{"compound": "LiCaNdF₆", "space_group": "P3", "method": "r2SCAN", "B0 [GPa]": 78}
{"compound": "MgZnGa₂O₅", "space_group": "P1", "system": "without spin polarization", "method": "r²SCAN+U", "ΔEf [eV/atom]": -2.2}